{"formula": "unsupported (100) nanosheet comprising 6 cationic layers of orthorhombic Pca21-ZrO2", "case": "polar axis ∥ c, double-sided NH3 adsorption at 1 per 26 Å² per face", "xc": "one-shot HSE06 on r2SCAN+rVV10 orbitals and geometries", "remark": "not checked against measurements", "surface energy (mean of both faces, relative to the crystal and free NH3 at 0 K) [J/m2]": 0.8, "energy relative to the bulk monoclinic (P21/c) phase and free NH3 at 0 K [meV per cation]": 281.0, "energy of the crystal that it was cut from relative to the bulk monoclinic (P21/c) phase [meV per cation]": 62.4, "energy change from the bare film (per NH3 taken up, negative if favorable) [eV]": -0.893}
{"formula": "unsupported (111) nanosheet comprising 8 cationic layers of orthorhombic Pca21-Hf0.5Zr0.5O2", "case": "P along c, Hf and Zr ordered on alternate planes, F⁻ adsorption on the positive side and F-for-O substitution on the negative side, 1 of each per 45 Å²", "xc": "one-shot HSE06 on r2SCAN+rVV10 orbitals and geometries", "remark": "not checked against measurements", "surface energy (mean of both faces, relative to the crystal and free HF and H2O at 0 K) [J/m2]": 0.8, "energy relative to the bulk monoclinic (P21/c) phase and free HF and H2O at 0 K [meV per cation]": 201.7, "energy of the crystal that it was cut from relative to the bulk monoclinic (P21/c) phase [meV per cation]": 66.1, "energy change from the bare film (per pair of charges put on the faces, taking up HF and giving off H2O, negative if favorable) [eV]": -3.444, "change in ionisation energy from the bare film (from the bulk band edge, mean of both faces) [eV]": 0.11}
{"formula": "freestanding (001)-oriented monoclinic HfO2 (P21/c) thin film with a thickness of 6 cation layers", "case": "adsorbate density 3 H2O/26 Å² on each face", "xc": "HSE06 on r2SCAN+rVV10 geometries", "remark": "the same calculation in r2SCAN+rVV10 missed its lab check", "surface energy (mean of both faces, relative to the crystal and free H2O at 0 K) [J/m2]": -0.3, "energy change from the bare film (per H2O taken up, negative if favorable) [eV]": -1.047}
{"formula": "cubic RuAl (210)", "sg": "Pm-3m", "case": "vicinal of (110), no reconstruction, lowest-energy step termination at mid-range μ in PBEsol, lowest CN = 8 (Al), Al step excess of +0.5 atoms per period over bulk and terrace contributions", "xc": "LDA on rescaled PBEsol geometries", "remark": "not checked against measurements", "surface energy (chemical potentials midway between the pure elements' limits) [J/m2]": 2.2}
{"formula": "a free-standing (100) film of 7 cation layers cut from anatase (I41/amd) TiO2", "case": "bare", "xc": "one-shot HSE06 on r2SCAN+rVV10 orbitals and geometries", "remark": "not checked against measurements", "surface energy (mean of both faces) [J/m2]": 0.7}